Computed values

formula; symmetry; case; theory; result
ordered In0.5Ga0.5P; No. 156; -2.25% [1-100] uniaxial strain; GFN1-xTB (tight binding); "E(ε) − E(0) 3.489 meV/atom; σ (uniaxial, tension positive) -2.061 GPa"
ordered AlAs0.5Sb0.5; No. 115; biaxially strained by +2.4% in the (001) plane, cell otherwise fixed; SCAN+rVV10; "E(ε) − E(0) 12.99 meV/atom; average of the two in-plane principal stresses (tension taken as positive) 3.220 GPa"